1. InPt₂Sb (P6̄m2, hexagonal): r2SCAN meta-GGA average QTAIM charge of Pt -0.81 e, average QTAIM charge of In 0.92 e, average QTAIM charge of Sb 0.70 e